When interstitial F paired with a P-on-N substitution (F_i–P_N) in wurtzite gallium mononitride [P63mc, no. 186] (charge 0, spin 1/2, about Cs symmetry, nucleus: Ga with 4 N at 1.96 to 1.98 Å, 3.18 Å from the atom with the most spin) is calculated with HSE06 (remark: this charge is never the stable one), the quadrupole coupling eQVzz/h of ⁶⁹Ga is -5.95 MHz, the field-gradient asymmetry η is 0.53, the net spin on the atom (in its Voronoi cell) is -0.001 electrons and the net p spin on the atom (in its PAW sphere) is -0.001 electrons.
We ran r2SCAN on HSE06 geometries on C on O's site in beta-Ga2O3 [C2/m] (charge +1, spin 1/2, on the O site with 3 Ga at a mean 1.87 Å, about Cs symmetry, nucleus: Ga with 5 O at 1.91 to 2.10 Å and 1 C at 2.27 Å, 2.27 Å from the atom with the most spin) (remark: this charge is never the stable one; the sign means little, as η is near 1) and found that its quadrupole coupling eQVzz/h of ⁶⁹Ga is 11.0 MHz.